First-principles data

FrKTe5 (Cm) by r²SCAN+rVV10 shifted to the HSE06 gap => refractive index at 589 nm (nearly perpendicular to the bc plane) 2.10, refractive index at 589 nm (along b) 4.64, refractive index at 589 nm (at 8° from c) 4.89
La2SiO4Se (Pbcm) by r²SCAN shifted to the HSE06 gap => refractive index at 589 nm (along a) 2.24, refractive index at 589 nm (along b) 2.19, refractive index at 589 nm (along c) 2.21
BaCoCm2O5 (Immm) by r²SCAN+U shifted to the HSE06 gap => refractive index at 589 nm (along a) 2.25, refractive index at 589 nm (along b) 2.20, refractive index at 589 nm (along c) 2.22
Ga2AtBr (C2/m) by r²SCAN shifted to the HSE06 gap+SOC => refractive index at 589 nm (along b) 2.50, refractive index at 589 nm (at 6° from c) 2.66, refractive index at 589 nm (nearly perpendicular to the bc plane) 2.76